First-principles data

K<sub>2</sub>NaTlO<sub>3</sub> (001) (space group P2<sub>1</sub>/c, #14), top layer O, then 2 K, from the bulk band edges; DFT (r2SCAN); EA: 3.06 eV
RbH2PO2 (space group Pnma), (100) surface, ending in H over RbPO2, from the bulk band edges; hybrid DFT (HSE06); EA: 0.03 eV
12R-Cs<sub>2</sub>NaCrF<sub>6</sub> (11-20), top layer 2 F, then Cs<sub>2</sub>NaCrF<sub>2</sub>, from the bulk band edges; r2SCAN+U; EA: 2.29 eV
Al<sub>2</sub>Si<sub>2</sub>O<sub>7</sub> (110) (space group C2/c, #15), top layer O (out of SiO), then Si (out of SiO) and O, from the bulk band edges; hybrid DFT (HSE06); EA: 1.94 eV